Task: estimate the r²SCAN result for the Co5Fe4Ge(401) surface in C2/m.
Answer: surface energy σ 2.58 J/m^2

Q: What does r²SCAN give for the Ti15HfSr8Ba8O48(112) surface in I4mm?
A: The surface energy σ is 1.46 J/m^2.

Task: estimate the r²SCAN result for the Al3Ta2Hf2(10-12) surface in P6/mmm.
Answer: surface energy σ 2.36 J/m^2

Q: What does r²SCAN give for the Cu2Sc5(110) surface in C2/c?
A: The surface energy σ is 1.50 J/m^2.

Task: estimate the r²SCAN result for the (11-23) surface of Ta2MnFe3 in P63/mmc.
Answer: surface energy σ 2.91 J/m^2

Task: estimate the r²SCAN result for the (0001) surface of TiNb2AlB8 in P6/mmm.
Answer: surface energy σ 1.34 J/m^2

Task: estimate the r2SCAN+rVV10 result for the (10-1) surface of Pb2BrCl3 in C2/m.
Answer: surface energy σ 0.11 J/m^2

Q: What does r²SCAN give for the (122) surface of TaCoNi2 in Amm2?
A: The surface energy σ is 2.76 J/m^2.